Calculated properties

SrCa2YPt in P4/mmm, neutral Y vacancy, 30-atom cell by DFT (r2SCAN) -> average nearest-neighbor outward relaxation at the defect site -0.120 angstrom, largest displacement magnitude among host-lattice atoms 0.926 angstrom